DFT results

formula & symmetry & case & method & remark & theoretical VBM–CBM gap [eV] \\
\hline
Mo$_4$S$_3$Te$_5$ & Cm, monoclinic & - & HSE03 & - & 0.82 \\
MnCoAl$_2$ & P4/mmm, tetragonal & (110) biaxial strain, ε = -2.4% & r2SCAN & doubtful & 0.00 \\
SbInSe2Te & R3m & - & r2SCAN0 & doubtful: the step to a band edge, which was taken from another method's bands, may not hold here & 0.92 \\
IrMoO$_5$ & Amm2, orthorhombic & (001) biaxial strain, ε = -2.4% & r2SCAN & - & 0.00 \\